PBE0@PBE predicts that SnSi11 (No. 8) ([001] axis strained by -2.25%, remaining dimensions unchanged) has a calculated minimum direct energy gap of 1.651 eV.